Relaxed structures from a DFT study of these cases:
- cleavage on the (001) plane of ZrO2 (P42/nmc); tetragonal structure
- the (001) surface of ZrO2 (P42/nmc); tetragonal structure, cut between atomic planes 0.56 Å apart, with O outermost on both sides

They can include metastable forms, forms that only their symmetry keeps from distorting, and reference structures, such as a clean host or a free molecule. Many lattices were held, and may come from another functional. Learned potentials proposed many of the starting structures, and made any amorphous part.

A slab (12 O and 6 Zr atoms), relaxed in r2SCAN with the first 4 atoms held:
18
Lattice="3.6014 0 0 0 3.6014 0 0 0 27.6" pbc="T T F"
Zr 0 0 12.507
O 0 1.801 13.536
O 1.801 0 14.091
Zr 1.801 1.801 15.121
O 1.783 0.01 6.286
Zr 3.571 0.01 7.221
O 0.013 1.81 8.151
O 1.831 0.009 8.907
Zr 1.806 1.81 9.876
O 0.004 1.805 10.873
O 1.801 0.004 11.5
O 3.601 1.781 16.127
O 1.798 3.567 16.756
Zr 3.598 3.536 17.752
O 3.583 1.74 18.721
O 1.794 3.538 19.476
Zr 1.821 1.737 20.406
O 0.013 1.733 21.341

A slab (24 O and 12 Zr atoms), relaxed in r2SCAN with the first 8 atoms held:
36
Lattice="3.6014 0 0 0 7.2028 0 0 0 27.6" pbc="T T F"
Zr 0 0 12.507
Zr 0 3.601 12.507
O 0 1.801 13.536
O 0 5.402 13.536
O 1.801 0 14.091
O 1.801 3.601 14.091
Zr 1.801 1.801 15.121
Zr 1.801 5.402 15.121
O 1.801 0 6.287
O 1.801 3.601 6.287
Zr 0 0 7.222
Zr 0 3.601 7.222
O 0 1.801 8.152
O 0 5.402 8.152
O 1.801 0 8.907
O 1.801 3.601 8.907
Zr 1.801 1.801 9.876
Zr 1.801 5.402 9.876
O 0 1.801 10.874
O 0 5.402 10.874
O 1.801 0 11.5
O 1.801 3.601 11.5
O 0 1.801 16.128
O 0 5.402 16.128
O 1.801 0 16.754
O 1.801 3.601 16.754
Zr 0 0 17.752
Zr 0 3.601 17.752
O 0 1.801 18.721
O 0 5.402 18.721
O 1.801 0 19.475
O 1.801 3.601 19.475
Zr 1.801 1.801 20.406
Zr 1.801 5.402 20.406
O 0 1.801 21.341
O 0 5.402 21.341

A slab (24 O and 12 Zr atoms), relaxed in r2SCAN with the first 8 atoms held:
36
Lattice="3.6014 0 0 0 7.2028 0 0 0 27.6" pbc="T T F"
Zr 3.601 0.001 12.507
Zr 3.601 3.602 12.507
O 3.601 1.802 13.537
O 3.601 5.403 13.537
O 1.8 0.001 14.092
O 1.8 3.602 14.092
Zr 1.8 1.802 15.121
Zr 1.8 5.403 15.121
O 1.226 0.004 6.255
O 1.79 3.605 6.268
Zr 2.99 0.004 7.173
Zr 0.031 3.605 7.198
O 3.286 1.805 8.096
O 3.286 5.405 8.096
O 1.657 0.004 8.936
O 1.463 3.605 8.94
Zr 1.803 1.811 9.884
Zr 1.803 5.398 9.884
O 3.584 1.806 10.876
O 3.584 5.411 10.876
O 1.796 0.007 11.504
O 1.804 3.609 11.498
O 0.004 1.796 16.124
O 3.597 5.397 16.131
O 1.817 3.595 16.753
O 1.817 7.199 16.753
Zr 3.598 3.608 17.745
Zr 3.598 7.195 17.745
O 0.142 1.799 18.692
O 0.336 5.401 18.688
O 2.115 3.601 19.532
O 2.115 7.2 19.532
Zr 1.768 5.401 20.431
Zr 2.411 1.799 20.455
O 0.573 1.798 21.373
O 0.009 5.401 21.361
